DFT results

Experiment gives La2O3 (C-form, Ia-3) an optical gap of 5.6 eV (film, onset of strong absorption, UV absorption edge).
Task: estimate the LDA result for La<sub>2</sub>O<sub>3</sub> (lanthanum sesquioxide) (No. 167).
Answer: theoretical smallest direct gap 3.839 eV

Experiment gives unstrained SiC (3C, F-43m) a smallest direct gap of 6.0 eV (298 K).
Q: What does HSE06@PBE give for 4H-carborundum ((10-10) in-plane biaxial strain of -0.5%)?
A: The theoretical smallest direct gap is 4.404 eV.

Task: estimate the PBE0 result for RuSe<sub>2</sub> (ruthenium diselenide) (No. 58) (-2.4% [010] uniaxial strain, lateral dimensions fixed).
Answer: theoretical smallest direct gap 2.650 eV

Q: What does WC give for a two-dimensional (2D) nanosheet of SnSSe?
A: The theoretical smallest direct gap is 1.361 eV.